Computed values

Crystal, Symmetry, System, Method, Remark, Result
rhombohedral Hg4PbSeTe4, R3m, -, LDA, -, E_f -0.1 eV per atom
stannous oxide, -, two-dimensional structure, PBEsol, doubtful, length of lattice vector b 3.769 Å